Calculated properties

4H-SiC(0001), with one OH on each top Si atom, reaction O-H* + Hf(NMe2)4 → O-Hf(NMe2)3* + HNMe2 (first ligand exchange), periodic surface cell, 0.98 nm² | r²SCAN+rVV10 (remark: on the hexagonally stacked one of this polytype's two terraces) | Bader net atomic charge on the reacting O atom, transition state: -1.53 e | Bader net atomic charge on the reacting H atom, transition state: 0.59 e | Bader net atomic charge on the reacting Hf atom, transition state: 2.44 e | Bader net atomic charge on the reacting N atom, transition state: -1.23 e
a-Al$_{2}$O$_{3}$ with a surface OH coverage of 7.2 per nm², reaction O-H* + MoO2Cl2 → O-MoO2Cl* + HCl at a full inhibitor layer of benzotriazole (bound by benzotriazole + OH* → C6H4N3* + H2O; 3.6 per nm²), less one molecule per cell,, simulation cell cross-section 1.11 nm² | r²SCAN+rVV10 (remark: one patch of a glass that a learned potential made; the slab has a lower form) | Bader net atomic charge of the reacting O at the saddle point: -1.35 e | Bader net atomic charge of the reacting H at the saddle point: 0.55 e | Bader net atomic charge of the reacting Mo at the saddle point: 2.57 e | Bader net atomic charge of the reacting Cl at the saddle point: -0.66 e
methylated amorphous SiO2 (a model of SiOCH), with 2.8 Si-CH3 and 1.4 OH per nm², reaction O-H* + Ru(PhEt)(Et-chd) → O-Ru(PhEt)(Et-chd·H)* (Ru(PhEt)(Et-chd) = (1-ethyl-1,4-cyclohexadiene)(ethylbenzene)ruthenium) at a full inhibitor layer of acetic acid (bound by AcOH + OH* → C2H3O2* + H2O; 0.7 per nm²), 1.45 nm² cell | r²SCAN+rVV10 (remark: one patch of a glass that a learned potential made; the slab may have a lower form) | Bader net atomic charge of the reacting O at the saddle point: -1.57 e | Bader net atomic charge of the reacting H at the saddle point: 0.17 e | Bader net atomic charge of the reacting Ru at the saddle point: 0.81 e | Bader net atomic charge of the reacting C at the saddle point: -0.11 e
OH-terminated a-MoO$_{3}$ (4.1 OH/nm²) as a model for molybdenum native oxide, reaction [C2H5O]* + MoCl5 → Cl* + [C2H5O]MoCl4 at a full inhibitor layer of ethanol (bound by EtOH + OH* → C2H5O* + H2O; 3.4 per nm²), less one molecule per cell,, simulation cell cross-section 1.46 nm² | r²SCAN+rVV10 (remark: one patch of a glass that a learned potential made) | Bader net atomic charge of the reacting O at the saddle point: -1.14 e | Bader net atomic charge of the reacting Cl at the saddle point: -0.51 e
a-HfO$_{2}$ with a surface OH coverage of 6.7 per nm², reaction O-H* + Hf(MeCp)2Me2 → O-Hf(MeCp)Me2* + MeCpH (Hf(MeCp)2Me2 = dimethylbis(methylcyclopentadienyl)hafnium) at a full inhibitor layer of butanethiol (bound by BuSH + OH* → C4H9S* + H2O; 3.3 per nm²), simulation cell cross-section 1.19 nm² | r²SCAN+rVV10 (remark: a surface atom is drawn up, over an unknown barrier; an unconfirmed saddle; one patch of a glass that a learned potential made) | Bader net atomic charge of the reacting O at the saddle point: -1.27 e | Bader net atomic charge of the reacting H at the saddle point: 0.29 e | Bader net atomic charge of the reacting Hf at the saddle point: 2.30 e | Bader net atomic charge of the reacting C at the saddle point: -0.24 e
Cu$_{2}$O(100) model of the Cu native oxide, with 5.6 bridging OH sites per nm², reaction O-H* + HfCpCl3 → O-HfCl3* + CpH (HfCpCl3 = trichloro(cyclopentadienyl)hafnium), simulation cell cross-section 1.43 nm² | r²SCAN+rVV10 | Bader net atomic charge of the reacting O at the saddle point: -1.22 e | Bader net atomic charge of the reacting H at the saddle point: 0.42 e | Bader net atomic charge of the reacting Hf at the saddle point: 2.50 e
bare anatase TiO$_{2}$ (101) slab, reaction MoO2Cl* → MoO2* + Cl* (further dissociation; following MoO2Cl2 → MoO2Cl* + Cl*; the grafted Mo is bonded to two O of the surface), periodic surface cell, 1.16 nm² | r²SCAN+rVV10 | Bader net atomic charge on the reacting O atom, transition state: -1.22 e | Bader net atomic charge on the reacting Mo atom, transition state: 2.69 e | Bader net atomic charge on the reacting Cl atom, transition state: -0.64 e
amorphous Si$_{3}$N$_{4}$ surface with 4.3 NH$_{2}$ nm⁻² and 4.3 NH nm⁻², reaction [C2H3O2]* + Ru(dmbd)(CO)3 → [C2H3O2]Ru(dmbd)(CO)2* + CO (Ru(dmbd)(CO)3 = tricarbonyl(2,3-dimethylbutadiene)ruthenium) at a full inhibitor layer of acetic acid (bound by AcOH + NH2* → C2H3O2* + NH3; 4.3 per nm²), less one molecule per cell,, simulation cell cross-section 1.16 nm² | r²SCAN+rVV10 (remark: an unconfirmed saddle; one patch of a glass that a learned potential made; the slab has a lower form) | Bader net atomic charge of the reacting O at the saddle point: -1.24 e | Bader net atomic charge of the reacting Ru at the saddle point: 0.87 e | Bader net atomic charge of the reacting C at the saddle point: 1.12 e